Computed values

Q: What does ωB97M-V//r²SCAN+rVV10 give for the reaction OH* + triazole → C2H2N3* + H2O (triazole = 1,2,4-triazole) on amorphous Al2O3 with 7.2 OH per nm² (1.11 nm² cell) (remark: not checked against measurements; one patch of a glass that a learned potential made; other bonds change too; the slab has a lower form)?
A: The ΔE, separated reactants → adsorbed products is -0.71 eV, the reaction energy to the fully separated products, referenced to the separated reactants is -0.04 eV and the by-product desorption energy is 0.68 eV.

Q: What does RPBE give for diffusion of F in bulk bcc W (remark: the same calculation in r2SCAN missed its lab check)?
A: The migration barrier of the interstitial F is 0.33 eV.

Task: estimate the r²SCAN+rVV10 result for polar orthorhombic ZrO$_2$ whose cation sites are 3.12% La and 3.12% Y, with 1.56% of the O sites vacant to compensate (unstressed, a single quasi-random Zr$_{30}$LaYO$_{63}$ supercell, uniform P reversal in which polar and spacer layers trade places) (remark: not checked against measurements).
Answer: activation barrier for ferroelectric switching 39.0 meV per formula unit, total energy change on polarization reversal with the dopant configuration frozen 18.4 meV per formula unit and c-axis spontaneous polarization, half the polarization change on switching 47.4 μC/cm²

Q: What does r²SCAN+rVV10 give for the reaction Si-O + H2O → Si-OH + H-O of one molecule with one Si-O bond in fluorine-doped silicate glass (SiOF) with 7 at% F (Si$_{36}$F$_8$O$_{68}$ supercell) (final state, one representative site with initial d(Si–O) = 1.63 Å and ∠Si–O–Si = 130°, attacked Si neighbors 4 O, leaving O neighbors 2 Si) (remark: the glass is a bond-switching model)?
A: The Bader charge on Si at the site of attack is 3.26 e, the partial charge (Bader) on the leaving O is -1.46 e, the net atomic charge of the molecule's O from Bader analysis is -1.48 e and the q$_{Bader}$(transferred H) is 0.65 e.

Task: estimate the ωB97X-D3(BJ) result for the transition state for the insertion reaction GeH$_4$ + GeH$_2$ → GeH$_3$GeH$_3$ in the gas phase (singlet pathway).
Answer: modulus of the imaginary frequency ω‡ 117 cm⁻¹, d(Ge–H) of the shorter extra bond linking the two reactants 2.25 Å, Ge-H Mayer bond index for the shorter of the additional bonds between the reactant fragments 0.15, Ge···H separation in the longer of the additional bonds joining the reactants 2.26 Å, Ge-H Mayer bond index for the longer of the additional bonds between the reactant fragments 0.14 and net Hirshfeld charge on the first reactant moiety 0.03 e

Q: What does r²SCAN-D4//ωB97X-D3(BJ) give for the gas-phase dissociative ionization e⁻ + Al(NEt2)2 → Al(NEt2)⁺ + NEt2 + 2 e⁻ (remark: not checked against measurements)?
A: The minimum energy thermochemically required for the reaction at 0 K is 9.36 eV.

Q: What does r²SCAN on HSE06 geometries give for a copper interstitial (Cu$_\text{i}$) in α-quartz silicon(IV) oxide (space group No. 154) (charge +2, spin 1/2, about C1 symmetry, nucleus: O with 2 Si at 1.65 to 1.67 Å and 1 Cu at 2.23 Å, 2.23 Å from the atom with the most spin)?
A: The local spin population from Voronoi analysis is 0.048 electrons.

Task: estimate the vdW-DF2 result for Co(CO)$_3$(NO) on clean Cu(111) (associative (non-dissociative) adsorption at 1.14 nm⁻²).
Answer: min. d(N–Cu), adsorbate N to surface Cu 2.04 Å

Q: What does r²SCAN+rVV10 give for the reaction N-H* + MoCl5 → N-MoCl4* + HCl on amorphous Si2N2O with 1.7 NH2, 3.4 OH and 3.4 NH per nm² (1.18 nm² cell) (remark: this method missed its lab check on barriers; its edge-sharing tetrahedra may be unusually reactive; one patch of a glass that a learned potential made; the slab has a lower form)?
A: The E$_{TS}$ relative to the separated reactants is -0.55 eV.

Task: estimate the scalar-relativistic ωB97M-V result for the isolated neutral Sb–Xe diatomic system (lowest electronic state found, relative to the separated-atom limit) (remark: not checked against measurements).
Answer: energy relative to the separated atoms at R = 0.8 Å 792.4 eV, energy relative to the separated atoms at R = 0.9 Å 507.5 eV, energy relative to the separated atoms at R = 1 Å 328.0 eV, energy relative to the separated atoms at R = 1.1 Å 217.0 eV, energy relative to the separated atoms at R = 1.2 Å 147.6 eV and energy relative to the separated atoms at R = 1.3 Å 102.7 eV

Task: estimate the HISS result for interstitial W in zinc-blende SiGe (space group F-43m) (an ordered alloy, net spin 1 μB at charge +1 and 0 μB at charge 0) (remark: such barriers missed their lab check, and real ones can be far lower).
Answer: Marcus hole-capture barrier, q = 0 0.35 eV

Task: estimate the a collision-limit estimate on r²SCAN-D4//PBE0-D3(BJ) with Lindemann falloff result for the gas-phase reaction Al(CH2CHCH2)I2 → AlI2 + CH2CHCH2 (remark: not checked against measurements).
Answer: decadic logarithm of the maximum rate coefficient in s⁻¹ at 300 °C in 100 Pa of N$_2$ -2.7

Q: What does r²SCAN+rVV10 give for atomic O adsorbed on hydroxylated monoclinic HfO2(001), with 7.6 bridging OH per nm² (coverage 0.95 per nm²)?
A: The net Bader charge of the adsorbate is -0.62 e, the change in vacuum level on adsorption is 0.12 eV and the size of the Hirshfeld-partitioned spin moment on the adsorbed species is 0.00 Bohr magnetons.

Q: What does HSE06 on r²SCAN geometries give for an O atom (bonded to 1 In, 1 Ga and 2 Zn; 3.98 Å from the defect) at interstitial H (charge -1; as H on metal; nearest metals Zn at 1.7 Å, Zn at 1.7 Å, Ga at 2.2 Å, In at 2.8 Å and In at 3.0 Å) in amorphous InGaZnO$_4$ (remark: such values missed their lab check; a learned potential made the glass; usually not the lowest form at this charge)?
A: The C_Q (e²qQ/h) of ¹⁷O is 3.45 MHz.

Q: What does HSE06 hybrid DFT give for Pd_N in free-standing monolayer h-BN (remark: a hybrid suits the metal reservoir poorly; a lower bound, as the guest's own compounds aren't counted; not checked against measurements)?
A: The energy of formation when neutral, boron-rich, taking palladium from its fcc crystal is 4.17 eV and the energy of formation when neutral, nitrogen-rich, taking palladium from its fcc crystal is 6.84 eV.

Task: estimate the r2SCAN meta-GGA result for an O atom (bonded to 2 In, 1 Ga and 1 Zn; 2.98 Å from the defect) at an O vacancy (charge +2; the missing O was bonded to 3 In and 1 Zn; nearest metals Zn at 2.1 Å, In at 2.2 Å, In at 2.8 Å, In at 2.9 Å and Ga at 3.1 Å) in a-InGaZnO (In:Ga:Zn = 2:1:1) (remark: not checked against measurements; a learned potential made the glass; includes a lasting rearrangement of the glass; without the cell's charged background, about 0.2 eV higher per unit of positive charge; with the core hole its sign may differ).
Answer: O 1s XPS binding energy shift (initial-state approximation) referenced to the mean of all O sites in the defect-free film 0.07 eV and initial-state O 1s core-level binding energy shift relative to the same atom in the defect-free structure -0.13 eV

Q: What does scalar-relativistic MP2 give for an isolated pair of neutral B and Ar atoms (lowest electronic state found, head-on collision, by centre-of-mass energy) (remark: not checked against measurements)?
A: The closest-approach distance at 1000 eV is 0.2954 Å and the closest-approach distance at 3000 eV is 0.1671 Å.

Q: What does rev-vdW-DF2//r²SCAN+rVV10 give for the etch step I(g) → I (on the site's own Ge), with the surface's Ge-I parted (the first reaction of I• near the Ge-Si back bond of (*Si)GeI3) on Si(111) covered by 1 ML H (one per top Si atom) (simulation cell with a 1.15 nm² cross-section parallel to the surface) (remark: not checked against measurements; without the halogen atom's spin-orbit coupling)?
A: The pre-reaction adsorption energy, negative for a bound state is -0.61 eV and the energy of the product relative to the separated reactants is -0.63 eV.

Task: estimate the ωB97M-V//r²SCAN+rVV10 result for the etch reaction AlF3(s) + CH3CN(g) → AlF3(CH3CN)(g) of bulk solid AlF$_3$ (space group R-3c) (remark: only r2SCAN+rVV10 has a lab check's verdict).
Answer: overall reaction energy per removed atom 1.85 eV

Task: estimate the HSE06 hybrid DFT result for an O vacancy with 2 added H atoms near the amorphous Al$_2$O$_3$/bixbyite In$_2$O$_3$(001) interface (in the amorphous Al$_2$O$_3$, 1.2 Å away from interface 1) (remark: one site in one model).
Answer: integrated spin density in charge state +2 0.00 Bohr magnetons

Q: What does HSE06 hybrid DFT give for Ge on As's site in alpha-As2Te3 (space group C2/m) (on the 4i site with 6 Te neighbours at a mean 2.87 Å) (remark: this method missed its lab check)?
A: The highest stable charge state is 1 e and the q$_{min}$ (lowest stable charge state) is -1 e.

Task: estimate the transition-state theory on rev-vdW-DF2//r²SCAN+rVV10 result for the reaction O-H* + HfCl4 → O-HfCl3* + HCl at a full inhibitor layer of acetylacetone (enol) (bound by Hacac + OH* → C5H7O2* + H2O; 2.5 per nm²), less one molecule per cell, on Ru(0001) surface covered by disordered RuO$_2$ with 3.8 OH/nm² (Ru native-oxide model) (1.57 nm² supercell, gas pressure 10 Pa) (remark: not checked against measurements; an unconfirmed saddle; its electronic state is in doubt; one patch of a glass that a learned potential made; with estimated vibrations).
Answer: log10(net TOF / s⁻¹) at 150 °C, without competing reactions 4.2, log10(net TOF / s⁻¹) at 250 °C, without competing reactions 4.1 and log10(net TOF / s⁻¹) at 350 °C, without competing reactions 4.1

Q: What does harmonic transition-state theory on RPBE//rev-vdW-DF2 give for the reaction TiHI3* + H* → TiI3* + H2* on Al-terminated Al3Ti(110) (remark: the saddle is only one stage's, and another may be higher; DFT didn't follow the whole path)?
A: The base-10 logarithm of the per-site forward rate constant in s⁻¹ at 200 °C and unit coverages is 6.9, the base-10 logarithm of the per-site forward rate constant in s⁻¹ at 300 °C and unit coverages is 8.2, the base-10 logarithm of the per-site forward rate constant in s⁻¹ at 400 °C and unit coverages is 9.2 and the log10 of the backward rate constant in site⁻¹ s⁻¹ at 300 °C and unit coverages is 6.5.

Q: What does transition-state theory on r²SCAN+rVV10 (no better than guessing on published processes) give for the initial uptake of bis(tert-butylimido)bis(dimethylamido)molybdenum after the inhibitor butylphosphonic acid (100 Pa; a layer with a one-molecule gap in each cell wherever it stays) on bare TiN(100) against amorphous Al$_2$O$_3$ terminated by 7.2 OH per nm² (precursor gas at 10 Pa) (remark: this method missed its lab check on sticking probabilities; first steps on ideal surfaces, not a film's selectivity; one patch of a glass that a learned potential made; the slab has a lower form; this approach missed its lab check on selectivity; uptake on TiN(100) may be too low)?
A: The decimal log of the ratio of uptake rates on TiN(100) and on Al$_2$O$_3$ at 150 °C is -54.0.